DFT results

EuZr4S8 (R-3m) | DFT (r2SCAN) | net magnetic moment μ 0.5 μB/atom
orthorhombic C10H10AgBF4N4S (No. 18) | r2SCAN+rVV10 | cell volume per atom 10 Å^3/atom